Simulation summary

## Ru(0001), with a quarter layer of O in hcp hollows (2×2), H2 adsorbed, 1.01 nm² cell
r²SCAN+rVV10 results
shortest distance from the molecule's H to the surface's Ru: 1.75 Å
elongation of the molecule's most stretched H-H bond on adsorption: 18 %
net Bader charge of the adsorbed molecule: -0.02 e